Q: What does DD-PBE0 on HSE06 geometries give for an Al vacancy complexed with Si replacing Al in α-Al₂O₃ [R3̄c, #167] (charge 0, spin 1, about C1 symmetry, nucleus: Al with 6 O at 1.82 to 2.00 Å, 1.94 Å from the atom with the most spin)?
A: The quadrupole coupling constant CQ(²⁷Al) is 3.40 MHz and the N↑ − N↓ in the atom's Voronoi cell is -0.007 electrons.